compound  symmetry  theory  result
Ba2CuIn3  Cm  r2SCAN  DOS at EF 0.69 per eV per atom
MgThSe3  Cmcm  r2SCAN  electron effective mass along the c axis 1.0 mₑ; electron effective mass along a 1.0 mₑ; me* along b 1.8 mₑ
CoNi2Zn4  I4/mmm  r2SCAN  magnitude of e²qQ/h at the Ni site 2.94 MHz; highest Ni NQR frequency 1.51 MHz; zz component of the Zn electric-field-gradient tensor in its principal axis system 6.83 ×10²¹ V/m²; quadrupole asymmetry parameter for zinc 0.21; magnitude of e²qQ/h at the Zn site 20.2 MHz; highest Zn NQR frequency 5.99 MHz
BaTeSe2  C222  r2SCAN+rVV10  ε″ (interband, 0.5 eV) 15; ε″ (interband, 0.75 eV) 5.7; ε″ (interband, 1 eV) 5.7; ε″ (interband, 1.25 eV) 6.6; ε″ (interband, 1.5 eV) 7.9; ε″ (interband, 2 eV) 6.8